Simulation summary

According to scalar-relativistic LDA, the isolated neutral B–Sc diatomic system (lowest state found, referenced to the free atoms) (remark: not checked against measurements) has an interaction energy (0.1 Å apart) of 7843.0 eV, an interaction energy (0.125 Å apart) of 5518.3 eV, an interaction energy (0.15 Å apart) of 4085.5 eV, an interaction energy (0.2 Å apart) of 2443.6 eV, an interaction energy (0.25 Å apart) of 1553.0 eV and an interaction energy (0.3 Å apart) of 1029.0 eV.
At the scalar-relativistic ωB97M-V level, the isolated neutral B–Cr diatomic system (lowest state found, referenced to the free atoms) (remark: not checked against measurements) shows an interaction energy (0.35 Å apart) of 743.2 eV, an interaction energy (0.4 Å apart) of 532.3 eV, an interaction energy (0.45 Å apart) of 393.6 eV, an interaction energy (0.5 Å apart) of 296.1 eV, an interaction energy (0.6 Å apart) of 167.7 eV and an interaction energy (0.7 Å apart) of 93.44 eV.
At the scalar-relativistic PBE0 level, the isolated neutral Ge–Ba diatomic system (lowest state found, referenced to the free atoms) (remark: not checked against measurements) shows an interaction energy (2.2 Å apart) of 0.339 eV, an interaction energy (2.4 Å apart) of -0.693 eV and an interaction energy (2.6 Å apart) of -1.325 eV.
According to scalar-relativistic Hartree-Fock, the isolated neutral Br–Mo diatomic system (lowest state found, referenced to the free atoms) (remark: not checked against measurements) has an interaction energy (2.2 Å apart) of -1.277 eV.
According to scalar-relativistic Hartree-Fock, the isolated neutral Ne–Cd diatomic system (lowest state found, referenced to the free atoms) (remark: not checked against measurements) has an interaction energy (3 Å apart) of 0.135 eV.
According to scalar-relativistic r2SCAN, an isolated pair of neutral Si and Se atoms (lowest electronic state found, relative to the separate atoms) (remark: not checked against measurements) has an interaction energy (1.1 Å apart) of 53.48 eV, an interaction energy (1.2 Å apart) of 34.12 eV, an interaction energy (1.3 Å apart) of 20.42 eV, an interaction energy (1.4 Å apart) of 10.85 eV, an interaction energy (1.5 Å apart) of 4.347 eV and an interaction energy (1.6 Å apart) of 0.055 eV.
At the scalar-relativistic PBE0 level, the isolated neutral Y–Pt diatomic system (lowest state found, referenced to the free atoms) (remark: not checked against measurements) shows an interaction energy (0.8 Å apart) of 650.1 eV, an interaction energy (0.9 Å apart) of 390.7 eV and an interaction energy (1 Å apart) of 237.1 eV.
At the scalar-relativistic LDA level, the isolated neutral Kr–Hf diatomic system (lowest state found, referenced to the free atoms) (remark: not checked against measurements) shows an interaction energy (0.8 Å apart) of 532.0 eV, an interaction energy (0.9 Å apart) of 330.9 eV and an interaction energy (1 Å apart) of 211.1 eV.
At the scalar-relativistic CCSD(T) level, the isolated neutral P–Sn diatomic system (lowest state found, referenced to the free atoms) (remark: not checked against measurements) shows an interaction energy (0.25 Å apart) of 8008.7 eV, an interaction energy (0.3 Å apart) of 5344.2 eV, an interaction energy (0.35 Å apart) of 3700.4 eV, an interaction energy (0.4 Å apart) of 2599.5 eV, an interaction energy (0.45 Å apart) of 1876.0 eV and an interaction energy (0.5 Å apart) of 1389.8 eV.
According to scalar-relativistic CCSD(T), an isolated pair of neutral N and K atoms (lowest electronic state found, relative to the separate atoms) (remark: not checked against measurements) has an interaction energy (1.4 Å apart) of 4.829 eV, an interaction energy (1.5 Å apart) of 3.524 eV, an interaction energy (1.6 Å apart) of 2.599 eV, an interaction energy (1.8 Å apart) of 0.986 eV, an interaction energy (2 Å apart) of -0.221 eV and an interaction energy (2.2 Å apart) of -0.686 eV.
At the scalar-relativistic LDA level, the isolated neutral Rb–Bi diatomic system (lowest state found, referenced to the free atoms) (remark: not checked against measurements) shows an interaction energy (0.35 Å apart) of 10414.1 eV, an interaction energy (0.4 Å apart) of 7188.4 eV, an interaction energy (0.45 Å apart) of 5053.0 eV, an interaction energy (0.5 Å apart) of 3613.6 eV, an interaction energy (0.6 Å apart) of 1985.8 eV and an interaction energy (0.7 Å apart) of 1172.9 eV.
At the scalar-relativistic r2SCAN level, the isolated neutral N–Bi diatomic system (lowest state found, referenced to the free atoms) (remark: not checked against measurements; lacks spin-orbit coupling, which matters here) shows an interaction energy (0.8 Å apart) of 193.5 eV, an interaction energy (0.9 Å apart) of 121.7 eV, an interaction energy (1 Å apart) of 77.52 eV, an interaction energy (1.1 Å apart) of 48.58 eV, an interaction energy (1.2 Å apart) of 29.03 eV and an interaction energy (1.3 Å apart) of 16.28 eV.
At the scalar-relativistic CCSD(T) level, the isolated neutral Mo–Ir diatomic system (lowest state found, referenced to the free atoms) (remark: not checked against measurements; lacks spin-orbit coupling, which matters here) shows an interaction energy (1.1 Å apart) of 141.0 eV, an interaction energy (1.2 Å apart) of 84.34 eV, an interaction energy (1.3 Å apart) of 49.12 eV, an interaction energy (1.4 Å apart) of 27.36 eV, an interaction energy (1.5 Å apart) of 14.00 eV and an interaction energy (1.6 Å apart) of 5.901 eV.
According to scalar-relativistic LDA, the isolated neutral O–Sn diatomic system (lowest state found, referenced to the free atoms) (remark: not checked against measurements) has an interaction energy (0.2 Å apart) of 7479.8 eV, an interaction energy (0.25 Å apart) of 4615.9 eV, an interaction energy (0.3 Å apart) of 3022.1 eV, an interaction energy (0.35 Å apart) of 2090.6 eV, an interaction energy (0.4 Å apart) of 1506.2 eV and an interaction energy (0.45 Å apart) of 1103.2 eV.
At the scalar-relativistic LDA level, the isolated neutral S–Au diatomic system (lowest state found, referenced to the free atoms) (remark: not checked against measurements) shows an interaction energy (0.3 Å apart) of 7400.1 eV, an interaction energy (0.35 Å apart) of 4972.5 eV, an interaction energy (0.4 Å apart) of 3451.0 eV, an interaction energy (0.45 Å apart) of 2443.5 eV, an interaction energy (0.5 Å apart) of 1766.8 eV and an interaction energy (0.6 Å apart) of 985.6 eV.
According to scalar-relativistic CCSD(T), the isolated neutral Zr–Ba diatomic system (lowest state found, referenced to the free atoms) (remark: not checked against measurements) has an interaction energy (0.8 Å apart) of 643.7 eV, an interaction energy (0.9 Å apart) of 416.8 eV, an interaction energy (1 Å apart) of 278.9 eV, an interaction energy (1.1 Å apart) of 189.6 eV, an interaction energy (1.2 Å apart) of 129.4 eV and an interaction energy (1.3 Å apart) of 89.20 eV.
At the scalar-relativistic MP2 level, an isolated pair of neutral S and Ga atoms (lowest electronic state found, relative to the separate atoms) (remark: not checked against measurements) shows an interaction energy (0.2 Å apart) of 9372.4 eV, an interaction energy (0.25 Å apart) of 5840.6 eV, an interaction energy (0.3 Å apart) of 3775.9 eV, an interaction energy (0.35 Å apart) of 2540.5 eV, an interaction energy (0.4 Å apart) of 1782.8 eV and an interaction energy (0.45 Å apart) of 1300.1 eV.
At the scalar-relativistic MP2 level, the isolated neutral C–Sr diatomic system (lowest state found, referenced to the free atoms) (remark: not checked against measurements) shows an interaction energy (0.4 Å apart) of 954.4 eV, an interaction energy (0.45 Å apart) of 691.8 eV, an interaction energy (0.5 Å apart) of 514.2 eV, an interaction energy (0.6 Å apart) of 302.4 eV, an interaction energy (0.7 Å apart) of 185.4 eV and an interaction energy (0.8 Å apart) of 113.5 eV.
At the scalar-relativistic Hartree-Fock level, the isolated neutral Be–F diatomic system (lowest state found, referenced to the free atoms) (remark: not checked against measurements) shows an interaction energy (0.25 Å apart) of 569.6 eV, an interaction energy (0.3 Å apart) of 382.6 eV, an interaction energy (0.35 Å apart) of 271.5 eV, an interaction energy (0.4 Å apart) of 202.5 eV, an interaction energy (0.45 Å apart) of 157.7 eV and an interaction energy (0.5 Å apart) of 123.9 eV.
According to scalar-relativistic CCSD(T), the isolated neutral Mg–K diatomic system (lowest state found, referenced to the free atoms) (remark: not checked against measurements) has an interaction energy (0.9 Å apart) of 101.7 eV, an interaction energy (1 Å apart) of 73.10 eV, an interaction energy (1.1 Å apart) of 51.81 eV, an interaction energy (1.2 Å apart) of 36.35 eV, an interaction energy (1.3 Å apart) of 25.58 eV and an interaction energy (1.4 Å apart) of 18.25 eV.
According to scalar-relativistic PBE0, the isolated neutral F–Te diatomic system (lowest state found, referenced to the free atoms) (remark: not checked against measurements) has an interaction energy (0.5 Å apart) of 923.4 eV, an interaction energy (0.6 Å apart) of 521.2 eV, an interaction energy (0.7 Å apart) of 313.5 eV, an interaction energy (0.8 Å apart) of 197.2 eV, an interaction energy (0.9 Å apart) of 124.1 eV and an interaction energy (1 Å apart) of 74.56 eV.
At the scalar-relativistic PBE0 level, an isolated pair of neutral As and Ir atoms (lowest electronic state found, relative to the separate atoms) (remark: not checked against measurements) shows an interaction energy (0.8 Å apart) of 516.7 eV and an interaction energy (0.9 Å apart) of 316.5 eV.
According to scalar-relativistic ωB97M-V, an isolated pair of neutral H and Zn atoms (lowest electronic state found, relative to the separate atoms) (remark: not checked against measurements) has an interaction energy (0.6 Å apart) of 36.31 eV, an interaction energy (0.7 Å apart) of 21.55 eV, an interaction energy (0.8 Å apart) of 12.77 eV, an interaction energy (0.9 Å apart) of 7.326 eV, an interaction energy (1 Å apart) of 3.894 eV and an interaction energy (1.1 Å apart) of 1.745 eV.
According to scalar-relativistic CCSD(T), the isolated neutral Se–Zr diatomic system (lowest state found, referenced to the free atoms) (remark: not checked against measurements; less sure, as one determinant describes the pair poorly) has an interaction energy (1.2 Å apart) of 74.11 eV.
According to scalar-relativistic r2SCAN, the isolated neutral Li–Mg diatomic system (lowest state found, referenced to the free atoms) (remark: not checked against measurements) has an interaction energy (0.05 Å apart) of 7508.8 eV, an interaction energy (0.07 Å apart) of 4826.6 eV, an interaction energy (0.1 Å apart) of 2908.1 eV, an interaction energy (0.125 Å apart) of 2056.1 eV, an interaction energy (0.15 Å apart) of 1516.1 eV and an interaction energy (0.2 Å apart) of 900.9 eV.
According to scalar-relativistic r2SCAN, the isolated neutral Ti–Tl diatomic system (lowest state found, referenced to the free atoms) (remark: not checked against measurements) has an interaction energy (0.3 Å apart) of 9987.7 eV, an interaction energy (0.35 Å apart) of 6688.6 eV, an interaction energy (0.4 Å apart) of 4584.7 eV, an interaction energy (0.45 Å apart) of 3237.0 eV, an interaction energy (0.5 Å apart) of 2354.8 eV and an interaction energy (0.6 Å apart) of 1317.6 eV.
According to scalar-relativistic CCSD(T), an isolated pair of neutral Co and Se atoms (lowest electronic state found, relative to the separate atoms) (remark: not checked against measurements; less sure, as one determinant describes the pair poorly) has an interaction energy (0.9 Å apart) of 167.5 eV, an interaction energy (1.8 Å apart) of -1.406 eV and an interaction energy (2 Å apart) of -2.554 eV.
According to scalar-relativistic ωB97M-V, the isolated neutral P–Se diatomic system (lowest state found, referenced to the free atoms) (remark: not checked against measurements) has an interaction energy (0.5 Å apart) of 1032.6 eV, an interaction energy (0.6 Å apart) of 577.9 eV, an interaction energy (0.7 Å apart) of 335.5 eV, an interaction energy (0.8 Å apart) of 208.0 eV, an interaction energy (0.9 Å apart) of 135.2 eV and an interaction energy (1 Å apart) of 89.62 eV.
According to scalar-relativistic MP2, the isolated neutral N–Xe diatomic system (lowest state found, referenced to the free atoms) (remark: not checked against measurements) has an interaction energy (1.1 Å apart) of 46.83 eV, an interaction energy (1.2 Å apart) of 29.30 eV, an interaction energy (1.3 Å apart) of 18.39 eV, an interaction energy (1.4 Å apart) of 11.70 eV, an interaction energy (1.5 Å apart) of 7.642 eV and an interaction energy (1.6 Å apart) of 5.206 eV.
According to scalar-relativistic r2SCAN, the isolated neutral Re–Pb diatomic system (lowest state found, referenced to the free atoms) (remark: not checked against measurements) has an interaction energy (0.45 Å apart) of 8063.0 eV, an interaction energy (0.5 Å apart) of 5593.7 eV, an interaction energy (0.6 Å apart) of 2895.5 eV, an interaction energy (0.7 Å apart) of 1616.4 eV, an interaction energy (0.8 Å apart) of 943.1 eV and an interaction energy (0.9 Å apart) of 570.0 eV.
According to scalar-relativistic LDA, the isolated neutral Kr–Te diatomic system (lowest state found, referenced to the free atoms) (remark: not checked against measurements) has an interaction energy (2.2 Å apart) of 1.738 eV, an interaction energy (2.4 Å apart) of 0.726 eV, an interaction energy (2.6 Å apart) of 0.429 eV, an interaction energy (2.8 Å apart) of 0.266 eV, an interaction energy (3 Å apart) of 0.036 eV and an interaction energy (3.25 Å apart) of -0.070 eV.
At the scalar-relativistic CCSD(T) level, an isolated pair of neutral C and Br atoms (lowest electronic state found, relative to the separate atoms) (remark: not checked against measurements) shows an interaction energy (0.4 Å apart) of 876.2 eV, an interaction energy (0.45 Å apart) of 630.0 eV, an interaction energy (0.5 Å apart) of 464.0 eV, an interaction energy (0.6 Å apart) of 268.8 eV, an interaction energy (0.7 Å apart) of 166.1 eV and an interaction energy (0.8 Å apart) of 104.1 eV.